[GGA-PBE] Sn2GeSeTe2 (P3m1, trigonal), +4.5% [1-100]/[0001] shear strain: strain-induced change in total energy = 4.279 meV atom⁻¹, shearing stress (τ) = 1.028 GPa
[PET-OMat-S (machine-learned potential)] V3Co4NiSi4 (Pm, monoclinic), -1.6% (001) biaxial strain: strain-induced change in total energy = 5.765 meV atom⁻¹, mean in-plane stress σ_∥ (positive = tensile) = -4.940 GPa
[PET-OMat-S (machine-learned potential)] copper diphosphide (P21/c, monoclinic), +2.25% [010]/[001] shear strain: strain-induced change in total energy = 1.610 meV atom⁻¹, shearing stress (τ) = 1.409 GPa
[rSCAN] GaAlP2 (P-4m2, tetragonal), +0.5% (001) biaxial strain: strain-induced change in total energy = 0.460 meV atom⁻¹, mean in-plane stress σ_∥ (positive = tensile) = 0.720 GPa
[GGA-PBEsol] Ge3Si11 (Imm2, orthorhombic), +1.5% strain applied along the [100] axis: strain-induced change in total energy = 2.125 meV atom⁻¹, σ (uniaxial, tension positive) = 2.225 GPa
[HSE] Tl8C4Te2SeS (R3m, rhombohedral), +2% (11-20) biaxial strain (remark: doubtful: it includes the strain energy of another functional's geometry): strain-induced change in total energy = -19.68 meV atom⁻¹
[MACE-MPA-0 (machine-learned potential)] In3AlO6 (R3), -1.2% biaxial strain in the (0001) plane: strain-induced change in total energy = 3.799 meV atom⁻¹, mean in-plane stress σ_∥ (positive = tensile) = -4.316 GPa
[GFN1-xTB (tight binding)] 3C-silicon carbide (F-43m, cubic), -1% (001) biaxial strain: strain-induced change in total energy = 2.494 meV atom⁻¹, mean in-plane stress σ_∥ (positive = tensile) = -3.574 GPa
[GGA-PBE] HfWO4 (Pmn21), +2.4% biaxial strain in the (001) plane, other dimensions held (remark: doubtful): strain-induced change in total energy = 20.89 meV atom⁻¹
[CHGNet 0.3.0 (machine-learned potential)] Mg3SeTe2 (Imm2), +0.75% biaxial strain in the (010) plane: strain-induced change in total energy = 0.377 meV atom⁻¹, mean in-plane stress σ_∥ (positive = tensile) = 0.269 GPa
[r²SCAN] cubic strontium titanate, ε_biax = +1.5% in the (001) plane, all other strains zero: strain-induced change in total energy = 7.088 meV atom⁻¹, mean in-plane stress σ_∥ (positive = tensile) = 6.298 GPa
[SevenNet-l3i5 (machine-learned potential)] Ti2V4TaNbSi8 (Amm2, orthorhombic), -0.8% strain applied along the [100] axis (remark: doubtful: it relaxed to a cell whose proportions differ from the given one's by over 8%): strain-induced change in total energy = 0.682 meV atom⁻¹, σ (uniaxial, tension positive) = -1.917 GPa
[r²SCAN] Li2ZnSnS4 (I-42m), +1.5% uniaxial strain along [100]: strain-induced change in total energy = 0.435 meV atom⁻¹, σ (uniaxial, tension positive) = 0.469 GPa
[PET-OMat-S (machine-learned potential)] InGaPAs (R3m, rhombohedral), -2% (0001) biaxial strain: strain-induced change in total energy = 8.519 meV atom⁻¹, mean in-plane stress σ_∥ (positive = tensile) = -2.810 GPa
[PET-OMat-S+D3(BJ) (machine-learned potential)] α-zinc phosphide, -1% (001) biaxial strain: strain-induced change in total energy = 1.242 meV atom⁻¹, mean in-plane stress σ_∥ (positive = tensile) = -1.129 GPa
[SevenNet-l3i5 (machine-learned potential)] delta3-molybdenum mononitride, ε_biax = +2.25% in the (0001) plane, all other strains zero: strain-induced change in total energy = 20.15 meV atom⁻¹, mean in-plane stress σ_∥ (positive = tensile) = 13.46 GPa
[GGA-PBE] In6GaAs7 (R3m), +0.5% biaxial strain in the (0001) plane: strain-induced change in total energy = 0.441 meV atom⁻¹, mean in-plane stress σ_∥ (positive = tensile) = 0.513 GPa
[GGA-PBE] Ca2MgPbGe2 (P-4m2), +1.2% biaxial strain in the (110) plane: strain-induced change in total energy = 2.015 meV atom⁻¹, mean in-plane stress σ_∥ (positive = tensile) = 0.914 GPa
[PET-OMat-S (machine-learned potential)] ScTaFe3Pt3 (P-4m2, tetragonal), ε_biax = +2% in the (001) plane, all other strains zero: strain-induced change in total energy = 12.53 meV atom⁻¹, mean in-plane stress σ_∥ (positive = tensile) = 6.669 GPa
[PET-OMAD-S (machine-learned potential)] Nb4CN2 (I4/mmm), +0.75% biaxial strain in the (001) plane: strain-induced change in total energy = 2.281 meV atom⁻¹, mean in-plane stress σ_∥ (positive = tensile) = 4.028 GPa
[r²SCAN] TiCoCu2 (P4mm), +1% biaxial strain in the (001) plane (remark: doubtful: it includes the strain energy of another functional's geometry): strain-induced change in total energy = -0.302 meV atom⁻¹
[PET-MAD-S 1.6 (machine-learned potential)] GaAlSb2 (R3m), +2% biaxial strain in the (0001) plane, other dimensions held: strain-induced change in total energy = 8.767 meV atom⁻¹, mean in-plane stress σ_∥ (positive = tensile) = 2.277 GPa
[GGA-PBE] CuGaS2 (P3m1), +1% biaxial strain in the (10-10) plane: strain-induced change in total energy = 1.457 meV atom⁻¹, mean in-plane stress σ_∥ (positive = tensile) = 1.187 GPa
[GGA-PBE] Al2AsSb (R3m, rhombohedral), -0.75% (0001) biaxial strain: strain-induced change in total energy = 1.267 meV atom⁻¹, mean in-plane stress σ_∥ (positive = tensile) = -0.971 GPa
[PET-OMAD-S (machine-learned potential)] Mg6S3Te2Se (P31m, trigonal), +0.5% (0001) biaxial strain: strain-induced change in total energy = 0.275 meV atom⁻¹, mean in-plane stress σ_∥ (positive = tensile) = 0.333 GPa
[SevenNet-0 (machine-learned potential)] TiTa2Nb2N5 (C2/m), +2% biaxial strain in the (010) plane: strain-induced change in total energy = 15.54 meV atom⁻¹, mean in-plane stress σ_∥ (positive = tensile) = 11.03 GPa
[SevenNet-l3i5 (machine-learned potential)] Li2TaNbO6 (R-3, rhombohedral), +3% (0001) biaxial strain: strain-induced change in total energy = 13.26 meV atom⁻¹, mean in-plane stress σ_∥ (positive = tensile) = 6.150 GPa
[WC] SnSeN2S (I-4m2, tetragonal), uniaxial [110] strain of +2%, laterally clamped: strain-induced change in total energy = 2.938 meV atom⁻¹, σ (uniaxial, tension positive) = 2.945 GPa
[GGA-PBEsol] cubic Laves phase Au2Pb, +3.6% (110) biaxial strain: strain-induced change in total energy = 19.98 meV atom⁻¹, mean in-plane stress σ_∥ (positive = tensile) = 3.987 GPa
[PET-OMat-S (machine-learned potential)] MnFe2Pd4Ni5 (Pmm2, orthorhombic), -2% (001) biaxial strain: strain-induced change in total energy = 7.014 meV atom⁻¹, mean in-plane stress σ_∥ (positive = tensile) = -4.374 GPa
[PBE+D3] indium disilicate (C2/m, monoclinic), -1.2% strain applied along the [100] axis: strain-induced change in total energy = 1.070 meV atom⁻¹, σ (uniaxial, tension positive) = -2.324 GPa
[GFN1-xTB (tight binding)] Ga3Al2PAs4 (R3m), +2% uniaxial strain along [0001], other dimensions held: strain-induced change in total energy = 3.187 meV atom⁻¹, σ (uniaxial, tension positive) = 2.174 GPa